Simulation summary

Within CCSD(T)//ωB97X-D3(BJ), the homogeneous gas reaction SnCl4 + H → SnCl3 + HCl (abstraction by H) is found to have a reaction enthalpy at 298 K of -75.4 kJ/mol. the ligand redistribution RhCl3(g) + Al(CH3)3(g) → Rh(CH3)Cl2(g) + Al(CH3)2Cl(g) was studied in PW6B95-D3(BJ)//ωB97X-D3(BJ) (remark: not checked against measurements; a ground state's spin is unsure), where its reaction enthalpy at 298 K equals -162.1 kJ/mol. the gas-phase reaction HfCl3(NHiPr) → HfHCl3 + HN=CMe2 was studied in PBE0-D3(BJ) (remark: not checked against measurements), where its reaction enthalpy at 298 K equals 219.2 kJ/mol and its reaction entropy at 298 K and 1 bar equals 174 J/(mol K). the gas-phase reaction Ru(C2H5)Cp(CO)2 + SiH(NH2)3 → RuH(C2H5)(CO)2 + Si(NH2)3(cyclo[CHCHCHCHCH]) (second reactant: a molecular model of a hydride on nitride; surface modeled: silicon nitride) was studied in PBE0-D3(BJ)//ωB97X-D3(BJ) (ωB97X-V for some structures) (remark: not checked against measurements), where its reaction enthalpy at 298 K equals 158.0 kJ/mol. Within r2SCAN-D4//ωB97X-D3(BJ), the gas-phase reaction MoH2Cp2 + Si(NH2)3 → MoHCp2 + SiH(NH2)3 (second reactant: a molecular model of a K centre, which is a threefold Si with an unpaired electron; surface modeled: silicon nitride) (remark: not checked against measurements) is found to have a reaction enthalpy at 298 K of -98.8 kJ/mol. Within RPBE//PBE0-D3(BJ), the gas-phase reaction Nb(N(CH3)2)5 → Nb(CH3NCH2)(N(CH3)2)3 + HN(CH3)2 (remark: not checked against measurements) is found to have a reaction enthalpy at 298 K of -2.5 kJ/mol. Within r2SCAN-D4//PBE0-D3(BJ), the gas-phase reaction AlHMe2 + NH3 → AlHMe(NH2) + CH4 (remark: not checked against measurements) is found to have a reaction enthalpy at 298 K of -104.2 kJ/mol. the gas-phase reaction RuCl3 → RuCl2 + Cl was studied in r2SCAN+rVV10//PBE0-D3(BJ) (remark: not checked against measurements; spin-orbit coupling is treated only roughly), where its reaction enthalpy at 298 K equals 280.3 kJ/mol. the gas-phase formation of Al(CH3)2(OOH) and H2 from AlH(CH3)2 and H2O2 by protonolysis was studied in CCSD(T)//ωB97X-D3(BJ), where its reaction enthalpy at 298 K equals -149.0 kJ/mol. Within PW6B95-D3(BJ)//ωB97X-D3(BJ), the gas-phase addition MoO2I2 + NH3 → MoO(NH2)(OH)I2 (remark: not checked against measurements) is found to have a reaction enthalpy at 298 K of 21.9 kJ/mol. Within optB88-vdW//PBE0-D3(BJ), the gas-phase reaction Al(N(CH3)2)2(Me-amd) → Al(CH3NC(CH2)NCH3)(N(CH3)2) + HN(CH3)2 (Me-amd: N,N'-dimethylacetamidinate) (remark: not checked against measurements) is found to have a reaction enthalpy at 298 K of 221.8 kJ/mol. Within r2SCAN-D4//ωB97X-D3(BJ), the gas-phase ligand exchange NiCp2 + Al(CH3)3 → Ni(CH3)Cp + Al(CH3)2Cp (remark: not checked against measurements) is found to have a reaction enthalpy at 298 K of 117.6 kJ/mol. the gas-phase reaction MoCpH(CO)3 + NH3 → MoH(NH2)(CO)3 + CpH was studied in PBE0-D3(BJ) (remark: not checked against measurements), where its reaction enthalpy at 298 K equals 223.6 kJ/mol and its reaction entropy at 298 K and 1 bar equals 34 J/(mol K). the gas-phase reaction SiI3OC(CH3)(CHC(CH3)(O)) → CH3CCC(CH3)O + SiI3OH was studied in r2SCAN-D4//PBE0-D3(BJ) (remark: not checked against measurements), where its reaction enthalpy at 298 K equals 161.8 kJ/mol. Within ωB97M(2)//PBE0-D3(BJ), the gas-phase reaction CH3CHCHC(CH3)O → CH3C(O)CHCHCH2 + H (remark: not checked against measurements) is found to have a reaction enthalpy at 298 K of 357.6 kJ/mol. the gas-phase reaction CH2C(NH2)NH2 → CH2C(NH)NH2 + H was studied in RPBE//PBE0-D3(BJ), where its reaction enthalpy at 298 K equals 328.9 kJ/mol. the gas-phase reaction SiH2(CH3)2 → Si(CH3)2 + H2 was studied in ωB97M(2)//PBE0-D3(BJ) (remark: not checked against measurements), where its reaction enthalpy at 298 K equals 235.1 kJ/mol. the insertion MoO2Br2(g) + SiCl2(g) → MoO2(SiBrCl2)Br(g) was studied in CCSD(T)//ωB97X-D3(BJ) (remark: the same calculation in ωB97M-V missed its lab check on transition metals' reaction enthalpies; a species has a lower, rearranged form), where its reaction enthalpy at 298 K equals -107.2 kJ/mol. Within PBE0-D3(BJ), the gas-phase reaction Cu(dmap)2 + NH3 → Cu(NH2)(dmap) + Hdmap (dmap: 1-dimethylamino-2-propoxo) (remark: not checked against measurements) is found to have a reaction enthalpy at 298 K of 101.4 kJ/mol and a reaction entropy at 298 K and 1 bar of 71 J/(mol K). the gas-phase reaction CH4 → CH3 + H was studied in RPBE//PBE0-D3(BJ), where its reaction enthalpy at 298 K equals 416.9 kJ/mol. Within ωB97M-V//ωB97X-D3(BJ), the ligand redistribution Ni(CH2CHCH2)2(g) + AlH3(g) → NiH(CH2CHCH2)(g) + AlH2(CH2CHCH2)(g) (remark: not checked against measurements) is found to have a reaction enthalpy at 298 K of 109.4 kJ/mol, a Gibbs energy of reaction at 100 °C and 1 bar of 90.8 kJ/mol, a Gibbs energy of reaction at 200 °C and 1 bar of 85.7 kJ/mol, a Gibbs energy of reaction at 300 °C and 1 bar of 80.5 kJ/mol and a Gibbs energy of reaction at 400 °C and 1 bar of 75.4 kJ/mol. Within ωB97M-V//ωB97X-D3(BJ), the ligand redistribution YCl3(g) + Al(CH3)3(g) → Y(CH3)Cl2(g) + Al(CH3)2Cl(g) (remark: not checked against measurements) is found to have a reaction enthalpy at 298 K of 63.1 kJ/mol, a Gibbs energy of reaction at 100 °C and 1 bar of 51.9 kJ/mol, a Gibbs energy of reaction at 200 °C and 1 bar of 48.7 kJ/mol, a Gibbs energy of reaction at 300 °C and 1 bar of 45.5 kJ/mol and a Gibbs energy of reaction at 400 °C and 1 bar of 42.3 kJ/mol. the gas-phase abstraction NbI5 + SiH3 → NbI4 + SiH3I was studied in r2SCAN-D4//ωB97X-D3(BJ) (remark: the same calculation in ωB97M-V missed its lab check on transition metals' reaction enthalpies), where its reaction enthalpy at 298 K equals -161.9 kJ/mol. the gas-phase reaction TeMe2 + NH3 → TeMe(NH2) + CH4 was studied in CCSD(T)//PBE0-D3(BJ) (remark: not checked against measurements), where its reaction enthalpy at 298 K equals 12.9 kJ/mol. the gas-phase reaction SnMe4 + H2S → SnMe3(SH) + CH4 was studied in ωB97M(2)//PBE0-D3(BJ) (remark: not checked against measurements), where its reaction enthalpy at 298 K equals -89.4 kJ/mol. the gas-phase reaction GaCp + H2O → Ga(OH) + CpH was studied in ωB97M(2)//PBE0-D3(BJ) (remark: not checked against measurements), where its reaction enthalpy at 298 K equals 51.4 kJ/mol. Within PBE0-D3(BJ), the gas-phase reaction Nb(OiPr)5 + H2O → Nb(OH)(OiPr)4 + iPrOH (remark: not checked against measurements) is found to have a reaction enthalpy at 298 K of 9.5 kJ/mol and a reaction entropy at 298 K and 1 bar of 30 J/(mol K). Within PBE0-D3(BJ)//ωB97X-D3(BJ), the gas-phase abstraction reaction of MoOCl3 with CH3 to give MoOCl2 and CH3Cl (remark: the same calculation in ωB97M-V missed its lab check on transition metals' reaction enthalpies) is found to have a reaction enthalpy at 298 K of -24.5 kJ/mol. the gas-phase reaction SiHMe(OEt)2 + H2O → SiH(OH)(OEt)2 + CH4 was studied in PBE0-D3(BJ), where its reaction enthalpy at 298 K equals -104.6 kJ/mol and its reaction entropy at 298 K and 1 bar equals -11 J/(mol K). Within CCSD(T)//ωB97X-D3(BJ), the gas-phase addition WOCl4 + HCl → W(OH)Cl5 (remark: not checked against measurements) is found to have a reaction enthalpy at 298 K of 52.4 kJ/mol. the gas-phase reaction TaF4(OEt) → TaHF4 + MeCHO was studied in r2SCAN-D4//PBE0-D3(BJ) (remark: not checked against measurements), where its reaction enthalpy at 298 K equals 233.0 kJ/mol. the gas-phase reaction Ru(acac)2(CO) + SiH3OH → RuH(OSiH3)(acac)2(CO) (second reactant: a molecular model of a lone silanol, in its smallest model; surface modeled: silica; acac: acetylacetonate) was studied in PBE0-D3(BJ)//ωB97X-D3(BJ) (remark: not checked against measurements; the product's new H bridges the metal and a ligand's carbon; a species has a lower, rearranged form), where its reaction enthalpy at 298 K equals 88.3 kJ/mol.